First-principles data

rev-vdW-DF2 predicts that the reaction Ru(CH2CHCH2)2(cod)* + O* → Ru(CH2CHCH2)2* + cyclo[CH(O)CH2CH2CHCHCH2CH2CH]* on Ru(0001) precovered with 7.5 O per nm² (1.59 nm² cell, cod: 1,5-cyclooctadiene) (remark: this method missed its lab check on clean surfaces' barriers; only an estimate, as no saddle converged; the clean surface's cell may differ in width; the clean surface's value is doubtful) has a transition-state energy relative to that on the clean surface, both referenced to the gas phase of 2.36 eV.